Simulation summary

a-In-Ga-O (cation ratio In:Ga = 2:1), metal atom (of those within 4 Å) whose 1s level changes most at an O vacancy (charge +2) by r²SCAN ΔSCF (remark: not checked against measurements; a learned potential made the glass; without the cell's charged background, about 0.2 eV higher per unit of positive charge; some sites include a lasting rearrangement of the glass) => avg. ΔBE(In 3d) (21 In sites, vs. mean In BE of the defect-free film) 0.26 eV, lowest In 3d binding energy shift among 21 In sites with respect to the In average in the defect-free film -0.62 eV, In 3d BE shift vs. the defect-free film's In mean (highest of 21 sites occupied by In) 0.74 eV, ΔEB(In 3d) relative to the In average in the defect-free film (mean of the 4 sites coordinated to 4 O) 0.56 eV, ΔEB(In 3d) relative to the In average in the defect-free film (mean of the 12 sites coordinated to 5 O) 0.33 eV, ΔEB(In 3d) relative to the In average in the defect-free film (mean of the 5 sites coordinated to 6 O) -0.15 eV